Ir at an interstitial site (Ir_i) in beta-Si3N4 (charge +1, spin 1, about S6 symmetry, nucleus: Ir with 6 N at 2.46 Å and 6 Si at 2.81 Å, part of the defect and with the most spin) was studied in PBEsol on HSE06 geometries (remark: transition-metal guests' couplings missed their lab check; the orbital term is left out, and may be large; the isotropic part lacks core polarization), where its anisotropic ¹⁹³Ir hyperfine constant b (A∥ = a + 2b) equals -7.80 MHz.

Within optB88-vdW//rev-vdW-DF2, the reaction N2H4* → 2 NH2* on Ru(0001) precovered with 1.3 dmbd per nm² (1.59 nm² cell, dmbd: 2,3-dimethylbutadiene) (remark: not checked against measurements) is found to have a reaction energy relative to isolated adsorbed species, without coadsorbate interactions of -1.83 eV.

Within LAK on r²SCAN geometries, an O atom (bonded to 3 In and 1 Zn; 3.88 Å from the defect) at an O vacancy (charge +2; the missing O was bonded to 1 In and 3 Zn; nearest metals Zn at 2.2 Å, Zn at 2.2 Å, In at 2.6 Å, Zn at 2.6 Å and Zn at 3.5 Å) in non-crystalline In-Zn oxide of metal composition In:Zn = 1:3 (remark: such values missed their lab check; a learned potential made the glass) is found to have a ¹⁷O C_Q of 1.44 MHz.

The reaction Zr(OH)3* + F* → ZrF(OH)3(g) at the added Zr atom (originally bonded to 6 F) on β-ZrF4(100) with one added ZrF4 unit (1.54 nm² cell) was studied in r²SCAN+rVV10 (remark: not checked against measurements), where its energy cost of releasing the etch product from the surface into the gas phase equals 3.05 eV.

The reaction Si-C + HBr → Si-Br + H-C of one molecule with one Si-C bond in organosilicate glass (SiCOH) with CH2 as a quarter of its bridges (modelled as Si32C16O48H32) (at one 1.87 Å bond picked for a low transition state, with the attacked Si bonded to 2 O and 2 C, and the leaving C to 2 H and 2 Si at angles of 108°, 108° and 120° to the bond) was studied in r²SCAN+rVV10 (remark: the glass is a bond-switching model), where its computed band gap E_g at Γ of the pristine host (no molecule present) equals 5.35 eV, its computed reactant-state energy gap of the cell at the Gamma point (molecule alongside) equals 5.40 eV, its computed HOMO–LUMO gap of the transition-state cell at Γ equals 3.27 eV and its computed E_g(Γ) of the product cell equals 5.41 eV.

An O atom (bonded to 3 Ga; 3.26 Å from the defect) at an O vacancy holding two H (charge 0; as two H on metals; the missing O was bonded to 3 Ga; nearest metals Ga at 1.7 Å, Ga at 1.9 Å, Ga at 2.3 Å, Ga at 3.3 Å and Ga at 3.4 Å) in non-crystalline Ga-Zn oxide of metal composition Ga:Zn = 5:1 was studied in LAK on r²SCAN geometries (remark: such values missed their lab check; a learned potential made the glass), where its ¹⁷O C_Q equals 6.11 MHz.

N diffusion along the Σ5 (210)[001] symmetric tilt grain boundary in fcc Au was studied in GGA-PBEsol (remark: the same calculation in r2SCAN missed its lab check; may depend on the cell's width), where its interstitial N migration energy along [1-20] equals 0.55 eV.

An O atom (bonded to 1 In and 2 Ga; 3.34 Å from the defect) at interstitial H (charge -1; as a hydroxyl; nearest metals Ga at 2.5 Å, In at 2.7 Å, In at 2.8 Å, In at 3.2 Å and Ga at 3.2 Å) in In-Ga-Zn oxide (amorphous, 1:4:1 metal atomic ratio) was studied in r²SCAN (remark: such values missed their lab check; a learned potential made the glass; metals trap two of the electrons, and in HSE06 such forms are almost never as stable as charge +1; the sign means little, as η is near 1), where its ¹⁷O C_Q equals 4.95 MHz and its electric field gradient asymmetry parameter equals 0.90.

Within r²SCAN, a Zn atom (bonded to 4 O; 3.79 Å from the defect) at an O vacancy (charge 0; the missing O was bonded to 1 Ga and 2 Zn; nearest metals Zn at 1.6 Å, Zn at 1.6 Å, Ga at 1.6 Å, Zn at 3.2 Å and Zn at 3.4 Å) in non-crystalline Ga-Zn oxide of metal composition Ga:Zn = 1:5 (remark: not checked against measurements; a learned potential made the glass; with the core hole its sign may differ) is found to have an initial-state Zn 1s core-level shift (CLS) from the mean Zn binding energy in the defect-free film of -0.04 eV and an initial-state zinc 1s core-electron binding energy minus that of the same atom without the defect of 0.05 eV.

Within r²SCAN ΔSCF, a Ga atom (neighbours O at 1.81, 1.81, 1.82 and 2.00 Å; nearest metal Ga at 2.76 Å; 2.07 Å from the defect) at an O vacancy (charge +2; the missing O was bonded to 2 Ga and 1 Zn; nearest metals Ga at 2.1 Å, Zn at 2.1 Å, Ga at 2.5 Å, Zn at 2.8 Å and Ga at 3.1 Å) in non-crystalline Ga-Zn oxide of metal composition Ga:Zn = 2:1 (remark: not checked against measurements; a learned potential made the glass; includes a lasting rearrangement of the glass; without the cell's charged background, about 0.2 eV higher per unit of positive charge) is found to have a Ga 2p chemical shift in binding energy, referenced to the average of all Ga sites in the defect-free film of 0.41 eV.

The etch step *Ga + *OH + HF(g) + HF(g) → *Ga-F + HF(g) + H2O(g) (HF turning OH into H2O, with a second HF as the proton's relay) on hydroxylated β-Ga2O3(010) with 5.8 terminal and 5.8 bridging OH per nm² (1.37 nm² slab model) was studied in r²SCAN+rVV10, where its zero-point contribution to the pre-reaction co-adsorption energy of the two molecules equals 0.15 eV and its change in zero-point energy from isolated reactants to isolated products equals -0.01 eV.

the surface reaction NH3* + F* ⟶ NH2* + HF* on the Ir(100) slab was studied in harmonic transition-state theory on optB88-vdW//rev-vdW-DF2 (remark: the same calculation in rev-vdW-DF2 missed its lab check on barriers; a lower minimum lies just before the saddle), where its log10(k_f/s⁻¹) at 200 °C, per site at unit coverages equals 4.2, its log10(k_f/s⁻¹) at 300 °C, per site at unit coverages equals 5.5 and its log10(k_f/s⁻¹) at 400 °C, per site at unit coverages equals 6.4.

Within DD-PBE0 on HSE06 geometries, a pair made of a Ca dopant on an Al site and an O vacancy defect (CaAl–VO) in corundum (Al2O3) (q = +2, S = 1/2, approximately C1 symmetry) is found to have a total spin population on the Al atoms of -0.02 electrons, a total spin population on the Ca atoms of 0.00 electrons and a total spin population on the O atoms of 1.02 electrons.

One HCl molecule in GeS2 (amorphous) (deepest energy well in a single cell, centered 3.18 Å from the closest atom of the undisturbed matrix, with a closest contact of 2.30 Å between H and S) was studied in r²SCAN on r²SCAN+rVV10 geometries (remark: not checked against measurements; a learned potential made the glass; for the intact gas, which may also react with the glass), where its E(host + dissolved gas) − E(host) − E(free gas) equals -0.19 eV.

Within r²SCAN+rVV10, a Janus monolayer of SnS-type SnGeSe2 with the GeSe half above and the SnSe half below (structural relaxation initialized in a polar state) (remark: not checked against measurements) is found to have a computed bandgap energy of 1.34 eV.

(0001)-oriented GaN with NH2 (θ = 0.75) and NH3 (θ = 0.25) on separate top Ga atoms, after Br-for-NH2 substitution at an areal density of 2.9 × 10¹⁴ cm⁻² (A = 1.05 nm² per surface cell) was studied in r²SCAN+rVV10 (remark: a rebuilt layer, which a real surface needn't reach; the polar slab has an unscreened field), where its ΔE_vac vs. the unmodified surface (referenced to the potential deep in the slab) equals 1.22 eV.

H3PO4-assisted hydrolysis of the Si–O bond in SiF3-OHf(OH)3 (hafnium silicate cluster model) in aqueous solution (3 additional explicit H₂O, etchant at 1 mol L⁻¹, associative reaction path) was studied in r²SCAN-D4/SMD//B3LYP-D4 (remark: this method missed its lab check; the change with temperature is unreliable; the metal has fewer neighbors than in many solids, so may react far more easily than its film; the metal may hold too few waters; forms with a further bridge, which can be much lower, were left out), where its log₁₀(k_TST/s⁻¹) per bond (80 °C, [etchant] = 1 M) equals 5.7 and its log₁₀(k_TST/s⁻¹) per bond (160 °C, [etchant] = 1 M) equals 6.8.

Within HISS, Ga on Zn's site next to interstitial O in InGaZnO4 (space group P2/m) (with its cations ordered, net spin 0 μB at charge +1 and 1 μB at charge 0, in a metastable form at charge +1) (remark: one charge is never the lowest (negative U); the pair isn't bound at some charges; this method missed its lab check) is found to have a transition level ε(+/0) measured from the VBM of 2.84 eV and a transition level ε(+/0) measured down from the CBM of 1.20 eV.

Within r²SCAN+rVV10//rev-vdW-DF2, Ni(CH3)Cl* → NiCl* + CH3* on Ni(111) (remark: this method puts whole depositions too far uphill) is found to have a reaction energy relative to isolated adsorbed species, without coadsorbate interactions of 0.05 eV.

Within HSE, a Si dangling bond (backed by three Si, a centre of the Pb family) near the interface of SiO2 on Si0.75Ge0.25(110) strained to Si (0.9 Å into the Si0.75Ge0.25 from interface 1, total charge 0, reaction: Si-H + H2O → Si-OH + H2) (remark: one path at one site in one model; not checked against measurements) is found to have an energy of the reaction's starting structure, taking the isolated uncharged passivated site plus H2O in vacuum as zero of 0.04 eV, a transition-state energy relative to the isolated neutral passivated site and gas-phase H2O of 1.58 eV and an energy of the final state with respect to the neutral passivated site alone and a free H2O molecule of -0.27 eV.

Within r²SCAN+rVV10, polar orthorhombic ZrO2 (space group Pca2_1) with 6.25% of the cations replaced by Ca and 12.5% by Ta (zero stress, one Zr26Ta4Ca2O64 special quasirandom structure (SQS)) (remark: not checked against measurements) is found to have a direction-averaged optical permittivity of 5.05.

Zn on Ga's site at the As core of the perfect 60° dislocation in GaAs (space group F-43m) (Burgers vector 1/2⟨110⟩, line along ⟨110⟩, glide plane (111), core structure: glide set, with a 5/7 ring and a single period, one defect per 16.0 Å of line) was studied in r²SCAN (remark: this method missed its lab check in Si; includes the potential of a charged line, which depends on the cell), where its defect–dislocation interaction energy, attraction counted as positive, Fermi energy 0.16 eV above the valence band edge equals 0.67 eV and its defect–dislocation interaction energy, attraction counted as positive, Fermi energy 0.72 eV above the valence band edge equals 0.26 eV.

Within HSE06-D3(BJ)//r²SCAN+rVV10, the reaction CH3* + H* → CH4(g) (recombinative desorption) at two bonded surface atoms (Al-CH3 and As-H) on otherwise clean (110)-oriented GaAs surface (lateral cell area of 1.35 nm²) (remark: r2SCAN+rVV10 missed its lab check on barriers; a higher saddle may lie on the way) is found to have an E_a of 1.50 eV and a barrier for the back reaction of the adsorbed products of 1.58 eV.

An N atom (in C4H12N2Sn; bonded to 2 C and Sn, and to Hf of the surface) of the adsorbed product of the step O-H* + O-Sn(NMe2)3* → (O)2Sn(NMe2)2* + HNMe2 (earlier: Sn(NMe2)4 binds at O-H and loses NMe2 as HNMe2) on hydroxylated monoclinic HfO2(-111), with 2.3 terminal OH and 2.3 bridging OH per nm² (coverage 0.76 per nm²) was studied in r²SCAN+rVV10 (remark: the product may have lower forms), where its internuclear distance of the nitrogen-carbon bond equals 1.48 Å, its internuclear distance of the nitrogen-tin bond equals 2.17 Å, its N–Hf bond length to the surface equals 2.43 Å and its height relative to the topmost heavy atom of the surface before adsorption equals 0.6 Å.